Computed values

Si dangling bond (backed by three O) with added SH near the interface of SiO2 on Si0.75Ge0.25(110) strained to Si, 4.3 Å into the amorphous SiO2 from interface 2 | DFT-HSE06 (remark: one site in one model; the site was built around H, so may be tight; a lower structure may be missing; not checked against measurements) | Eb (positive if bound) relative to an isolated SH radical at fixed charge 0: 3.62 eV | binding energy (positive if bound) relative to a free SH radical, Fermi level at the VBM of Si0.75Ge0.25: 3.05 eV | energy released on binding a free SH radical, Fermi level at the middle of the Si0.75Ge0.25 band gap: 3.50 eV | binding energy (positive if bound) relative to a free SH radical, Fermi level at the CBM of Si0.75Ge0.25: 3.62 eV